crystal  space group  case  method  remark  ionization potential [eV]
InGa2TeSe2  Cm, #8  atomically thin sheet, 2 layers  rVV10  doubtful  5.18